r²SCAN gives Hf at the Ir Σ11 (113) symmetric tilt GB with [1-10] tilt axis (fcc) (energetically preferred site, 0.86 nm² of boundary area per solute atom) a minimum Hf-Ir distance from the solute of 2.75 Å, a Bader charge on the Hf solute atom of 1.88 e and a Voronoi volume of the Hf solute of 15.5 Å^3.